First-principles data

r²SCAN + a Boltzmann size-effect model predicts that LuRu [Pm-3m] ((111) top surface, current in that plane and perpendicular to [10-1], single crystal with fully diffuse surfaces) (remark: not checked against measurements; its bulk resistivity comes from a calculation that missed its lab check) has a ρ$_{film}$ (5 nm, 295 K) of 16.0 micro-ohm cm, a ρ$_{film}$ (10 nm, 295 K) of 11.6 micro-ohm cm and a ρ$_{film}$ (20 nm, 295 K) of 9.18 micro-ohm cm.
r²SCAN ΔSCF on r²SCAN+rVV10 geometries gives a surface O atom (bonded to 2 Al, and to Si of the adsorbate; 0.1 Å above the adsorbate-free surface's top heavy atom; one of 2 alike) beside the adsorbed product of the step O-H* + O-SiMe2(NMe2)* → (O)2SiMe2* + HNMe2 (earlier: SiMe2(NMe2)2 binds at O-H and loses NMe2 as HNMe2) on hydroxylated α-Al2O3(0001), with 15.3 bridging OH per nm² (coverage 0.73 per nm²) (remark: its lab check passed, but had no case like this; the product may have lower forms) a BE(O 1s) relative to E$_{vac}$ of the surface prior to adsorption (single-line experimental calibration) of 534.72 eV, an oxygen 1s core-electron binding energy shift (ΔCEBE) from the same level in the substrate of 0.48 eV, an initial-state term of ΔE$_{B}$(O 1s) relative to the substrate line of 0.15 eV and a final-state contribution to the O 1s core-level shift relative to the substrate peak of 0.33 eV.
HSE06 on r²SCAN+rVV10 geometries predicts that orthorhombic Pbca (antipolar) Hf$_{0.5}$Zr$_{0.5}$O$_{2}$ doped with W at a 12.5% cation-site fraction, charge balanced by cation vacancies at a 6.25% cation-site fraction (stress-free, Zr$_{14}$Hf$_{12}$W$_{4}$O$_{64}$ SQS supercell, one configuration) (remark: not checked against measurements; the polar phase is strongly distorted) has an energy of the highest filled state with respect to the polar Pca2_1 phase's, with the anions as the alignment reference of 0.00 eV and a CBM position referenced to the CBM of the polar Pca21 phase, using anion alignment of -0.19 eV.
LAK on r²SCAN geometries gives an O atom (bonded to 1 In, 1 Ga and 2 Zn; 3.43 Å from the defect) at interstitial H (charge +1; as a hydroxyl; nearest metals Ga at 2.4 Å, Zn at 2.4 Å, Zn at 2.6 Å, Zn at 2.9 Å and Zn at 3.2 Å) in a-InGaZnO$_{4}$ (cooling rate 270 K/ps) (remark: such values missed their lab check; a learned potential made the glass) a ¹⁷O quadrupole coupling C_Q (eQV_zz/h) of -1.94 MHz.
RPBE + transition-state theory with a kT/h prefactor gives a dangling bond on a Si atom with two Si-Ge bonds and one Si-Si bond near the interface of a HfO$_{2}$/SiO$_{2}$ gate stack on Si$_{0.75}$Ge$_{0.25}$(001) pseudomorphically strained to Si (0.6 Å into the Si0.75Ge0.25 from interface 4, the lower (001) face of Si0.75Ge0.25 against SiO2, total charge 0, reaction: Si-H + HF → Si-F + H2) (remark: one path at one site in one model; the products have a lower arrangement; not checked against measurements) a log10(k$_{rev}$/s⁻¹) with zero-point energy correction at 125 °C of -7.8 and a log10(k$_{rev}$/s⁻¹) with zero-point energy correction at 400 °C of 0.9.
ωB97M-V//ωB97X-D3(BJ) gives dissociative electron attachment to gas-phase W(CO)$_{4}$(NH$_{3}$) producing W(CO)$_{3}$(NH$_{3}$)⁻ and CO (remark: not checked against measurements) a thermochemical threshold E$_{th}$(0 K) of 0.86 eV.
hybrid DFT (HSE06) gives V$_\text{O}$–B$_\text{Mg}$ in B1 MgO (global-minimum configuration found for each charge state) (remark: not checked against measurements) a triple donor level (3+/2+) above E$_{v}$ of 2.76 eV.
DFT (r2SCAN) gives Ge on Mo's site in Mo3Si [Pm-3n] (remark: not checked against measurements) a ΔE$_{f}$ relative to the most stable Ge site (Mo-rich limit set by E$_{f}$ = 0 for a native defect) of 3.99 eV, a ΔE$_{f}$ relative to the most stable Ge site (Si-rich limit set by E$_{f}$ = 0 for a native defect) of 0.09 eV and a relative formation energy of Ge (most stable site = 0) at chemical potentials midway between the two limits of 2.04 eV.
ωB97X-D3(BJ) gives the gas-phase abstraction Ru(dmbd)(CO)3 + Cl → Ru(CH3C(CH2)C(CH2)CH2)(CO)3 + HCl (dmbd: 2,3-dimethylbutadiene) an entropy change of the reaction at 298 K and 1 bar of 28.5 J/(mol K) and a ZPE contribution to the enthalpy of reaction of -18.4 kJ/mol.
HSE06-D3(BJ)//r²SCAN+rVV10 with a ωB97M-V cluster correction gives the etch step (*Si)SiH2Cl + HCl(g) → *SiH + SiH2Cl2(g) (HCl breaking the last Si-Si back bond) on hydrogen-terminated silicon (111) with one Si-H bond per top-layer atom (lateral cell size: 1.15 nm²) (remark: r2SCAN+rVV10 missed its lab check on barriers) an activation energy from the adsorbed state of 1.69 eV, a ΔE$_{TS}$ vs. isolated reactants of 1.48 eV and an activation energy of the reverse reaction starting from the adsorbed products of 2.36 eV.
harmonic transition-state theory on r²SCAN+rVV10//rev-vdW-DF2 predicts that the reaction IrCp(CO)2* + O* → Ir(CO)2* + cyclo[CH(O)CHCHCHCH]* on Ir(211) (remark: the same calculation in rev-vdW-DF2 missed its lab check on barriers; a pose with a barely broken bond is lower; a much lower path may exist; only an estimate, as no saddle converged) has a base-10 logarithm of the per-site forward rate constant in s⁻¹ at 200 °C and unit coverages of -14.6, a base-10 logarithm of the per-site forward rate constant in s⁻¹ at 300 °C and unit coverages of -9.8 and a base-10 logarithm of the per-site forward rate constant in s⁻¹ at 400 °C and unit coverages of -6.5.
HSE06-D3(BJ) on r²SCAN+rVV10 geometries predicts that a single CH$_{4}$ molecule on pristine free-standing 2D SiO$_{2}$ (hexagonal bilayer) (in its well within the opening) has a calculated Γ-point band gap (84-atom sheet supercell) of 7.43 eV.
transition-state theory on r²SCAN+rVV10 gives Mo(CO)6 adsorbed on a full inhibitor layer of pivalic acid (bound by tBuCOOH + NH2* → C5H9O2* + NH3; 3.4 per nm²) on amorphous Si$_{3}$N$_{4}$ surface with 4.3 NH$_{2}$ nm⁻² and 4.3 NH nm⁻² (supercell area 1.16 nm², p$_{gas}$ = 10 Pa) (remark: not checked against measurements; one patch of a glass that a learned potential made; the slab has a lower form; with estimated vibrations) a common logarithm of the fraction of sites occupied by the intact molecule at equilibrium at 250 °C, disregarding reactions of -9.8.
r²SCAN+rVV10 predicts that tetragonal (P42/nmc) Hf0.5Zr0.5O2 with Y on 6.25% of the cation sites, Ge on 3.12% of the cation sites and compensating vacancies on 1.56% of the O sites (stress-free, one quasi-random Zr15Hf14Y2GeO63 cell) has a cell volume per cation of 33.32 Å3.
hybrid DFT (HSE06) predicts that N$_\text{Al}$ in 2H-AlN (charge -2, spin 1, about Cs symmetry, nucleus: Al with 4 N at 1.81 to 1.96 Å, 2.41 Å from the atom with the most spin) (remark: the isotropic part lacks core polarization) has a ²⁷Al Fermi contact coupling A$_{iso}$ of -4.17 MHz and a ²⁷Al dipolar hyperfine coupling b (A$_{∥}$ = a$_{iso}$ + 2b) of 1.66 MHz.
ωB97M-V/SMD//B3LYP-D4 predicts that the third transition state in the aqueous cleavage of the Si-Si bond of SiH2(OH)-Si(GeH3)3 (a cluster model of SiGe) by HF (3 further explicit waters, etchant at 1 mol/L, associative path; at this point: 2 H transfers) has a central Si atomic charge (IAO) of 1.42 e and a charge of the departing Si atom in the intrinsic atomic orbital basis of -0.24 e.
HSE06-D3(BJ)//r²SCAN+rVV10 predicts that the reaction Ga* + 3 F* + 3 HCl(g) → Ga vacancy + GaCl3(g) + 3 HF(g) at a top Ga atom (originally bonded to 6 F) on GaF$_{3}$(01$\bar{1}$2) (6-fold coordinated site) (in-plane supercell area: 2.01 nm2) (remark: r2SCAN+rVV10 missed its lab check on which materials etch) has an overall reaction energy per atom removed of 2.76 eV.
DFT (r2SCAN) gives the laterally shifted antiphase boundary on (110) in aluminum phosphide (AlP) [F$\bar{4}$3m, No. 216] (with an in-plane translation away from the ideal structure) (remark: not checked against measurements) a planar fault energy of 688 mJ/m².
r²SCAN+rVV10 predicts that wurtzite GaN with Zn on 8.33% of the cation sites and Zr on 8.33% of the cation sites (stress-free, one quasi-random Ga40Zn4Zr4N48 cell) (remark: not checked against measurements) has a static k value perpendicular to the c-axis at fixed strain of 10.41 and a static relative permittivity ε$_{r}$ along c at constant strain of 12.95.
RPBE ΔSCF on r²SCAN+rVV10 geometries gives a Si atom (bonded to 4 F, and to W of the surface) of intact adsorbed SiF4 on bare W(110) slab (adsorbed at a surface density of 0.88 × 10¹⁴ per cm²) (remark: not checked against measurements; partly dissociated, with a bond stretched by over 18%; at best metastable, as a reacted form is lower) a Si 2p3/2 binding energy shift relative to Si bonded to 4 F in gas-phase SiF$_{4}$, with the work function of the adsorbate-free surface added of -4.97 eV.
optB88-vdW//rev-vdW-DF2 gives the reaction WCl5(g) + 3/2 Si3H8(g) → WSi2(s) + 5/2 SiCl2(g) + 6 H2(g) (remark: this method missed its lab check, putting depositions too far uphill) an electronic energy change of the reaction, ΔE of -0.78 eV, a Gibbs free energy change at 200 °C for gaseous reactants and products each at 1 bar of -4.32 eV, a Gibbs free energy change at 300 °C for gaseous reactants and products each at 1 bar of -4.98 eV and a Gibbs free energy change at 400 °C for gaseous reactants and products each at 1 bar of -5.64 eV.
r²SCAN+rVV10 predicts that P21/c monoclinic Hf$_{0.5}$Zr$_{0.5}$O$_{2}$ with 6.25% La and 3.12% Si cation-site substitution and 1.56% compensating O-site vacancies (stress-free, Zr$_{15}$Hf$_{14}$La$_{2}$SiO$_{63}$ SQS supercell, one configuration) (remark: not checked against measurements) has a one third of the trace of the optical dielectric tensor of 4.62.
r²SCAN with spin–orbit coupling + Boltzmann transport with a constant mean free path gives intermetallic In$_{4}$PbBi$_{3}$ [I4/mcm, No. 140] (r²SCAN geometry) (remark: the same calculation in r2SCAN missed its lab check; without dispersion, so weakly bound layers or chains may lie too far apart; so anisotropic that a polycrystal's value can lie far from the mean) a Hall carrier density at 295 K from the absolute value of the average Hall coefficient of 4.62 ×10²² cm⁻³ and a ratio of Hall mobility to mean free path (in nm) at 295 K of 0.374 cm2/V·s.
RPBE + Boltzmann transport gives Rh2Si [Pnma] (remark: the same calculation in r2SCAN missed its lab check; the mean free path is too short for Boltzmann transport to be reliable) a phonon-limited electron mean free path at 295 K along the a axis, calculated as ρλ divided by the phonon-limited resistivity of 2.37 nm, an electron mean free path λ along b at 295 K, from the ρλ product and the phonon-limited resistivity of 2.31 nm, an electron mean free path in the c direction at 295 K, as the ρλ product over the electron-phonon resistivity of 2.49 nm, an electron mean free path along [100], weighted by contribution to the current, at 295 K of 2.88 nm, a b-axis electron mean free path at 295 K (current-weighted average) of 2.89 nm and a current-weighted average electronic mean free path in the c direction at 295 K of 2.95 nm.